DFT results

RPBE//r2SCAN+rVV10 predicts that the etch step (*O)3HfF + HCl(g) → (*O)2HfClF···*OH (HCl adding across the Hf-O back bond; Hf in place of the reacting Si atom) on α-cristobalite SiO2(101) with 4.9 single silanols per nm² (1.63 nm² cell) (remark: r2SCAN+rVV10 missed its lab check on barriers) has a transition state energy ETS referenced to the free reactants of 0.28 eV and a reverse barrier height of 0.42 eV.